Computed values

## uncovered (111) face of rhodium, Ga atom (in a molecule with no bond to the surface; bonded to 3 C) of intact adsorbed GaEt3, areal coverage of 1.01 per square nanometer
r2SCAN+rVV10 results
remark: at best metastable, as a reacted form is lower
shortest Ga–C bond length: 1.96 Å
maximum bond distance r_max(Ga–C): 1.98 Å
vertical position with respect to the top non-H surface atom prior to adsorption: 3.9 Å

## uncovered (0001) face of cobalt, Ga atom (bonded to 3 C, and to 3 Co of the surface) of intact adsorbed GaEt3, areal coverage of 1.19 per square nanometer
r2SCAN+rVV10 results
remark: at best metastable, as a reacted form is lower
shortest Ga–C bond length: 2.00 Å
maximum bond distance r_max(Ga–C): 2.05 Å
d_min(Ga_ads–Co_surf): 2.56 Å
maximum bond length r_max(Ga–Co_surf): 2.58 Å
vertical position with respect to the top non-H surface atom prior to adsorption: 2.2 Å